- clean Si(001)-2×1, band of the symmetric Si-Cl stretch of Cl bonded to Si (one mode per cell) at the reacting site after the step SiH2Cl2(g) → SiHCl2* + H* (at the two atoms of one dimer (bare Ge and bare Ge)), 2.4 nm² cell: rev-vdW-DF2 (remark: the product may have lower forms) harmonic wavenumber 497 cm-1
- α-cristobalite SiO2(101) with 4.9 NH2 per nm², band of the symmetric N-H stretch of NH2 bonded to Hf and Si (one mode per cell) at the reacting site after the step N-H* + HfCl4 → N-HfCl3* + HCl, 1.6 nm² cell: HSE06-D3(BJ) (remark: such values missed their lab check in r2SCAN+rVV10; one of several forms of this termination; the product may have lower forms) harmonic wavenumber 3427 cm-1